Calculated properties

Compound	Space group	Case	Functional	Remark	Result
amorphous Si3N4	-	one H2 molecule, at one cell's bottleneck, centred 1.38 Å from the nearest atom of the undisturbed glass, closest contact H to N 1.92 Å	transition-state theory on r²SCAN+rVV10	not checked against measurements; a learned potential made the glass; for the intact gas, which may also react with the glass; the gas reacts beyond the saddle; uncertain by an order of magnitude or more; a real film may be far more permeable	log10 of the permeability in mol/(m s Pa) (that cell's, dilute gas, 25 °C) -62.1; log10 of the permeability in mol/(m s Pa) (that cell's, dilute gas, 200 °C) -44.2; log10 of the permeability in mol/(m s Pa) (that cell's, dilute gas, 400 °C) -35.2; log10 of the permeability in mol/(m s Pa) (that cell's, dilute gas, 900 °C) -26.0
gas-phase dissociation BH(OMe) → B(OMe) + H	-	-	ωB97M-V//ωB97X-D3(BJ)	not checked against measurements	bond dissociation energy at 0 K 2.23 eV
the reaction Mo(C6H6)2* → Mo(cyclo[CCHCHCHCHCH])(C6H6)* + H* on Mo(110) precovered with 4.6 H per nm²	-	1.75 nm² cell	harmonic transition-state theory on RPBE//rev-vdW-DF2	any barrier to entering the layer is left out; may be too fast, as any rise to the separated fragments isn't counted	log10 of the reaction probability per collision from the gas (300 °C, if the layer doesn't block it) -8.0
ordered Hf₀.₅Zr₀.₅O₂	P1̄, No. 2	Zr-site Ta (Ta_Zr), ordered structure, atoms exchanged with the bulk elements	DFT-HSE06	a hybrid suits this metal reservoir poorly; not checked against measurements	formation energy with Fermi level in mid gap 1.38 eV; most stable charge with Fermi level in mid gap 1 e; formation energy with Fermi level at valence band top (charge +1) -1.34 eV; formation energy with Fermi level at valence band top (charge 0) 3.27 eV; formation energy with Fermi level at valence band top (charge -1) 8.43 eV